With HSE06 on r2SCAN geometries, we obtain for Si-site Ge at the C core of the vacancy-type Frank partial dislocation in SiC [P63mc] (polytype 4H, Burgers vector b = 1/4[0001], line sense ⟨11-20⟩, fault lying in (0001), best core structure located, defects 12.3 Å apart along the core) (remark: not checked against measurements) a most stable charge state (at the core, Fermi level at mid-gap) of 0.00 e, a most stable charge state (in the bulk, Fermi level at mid-gap) of 0.00 e and a transition level above the bulk valence band (+1/0, at the core) of 1.23 eV.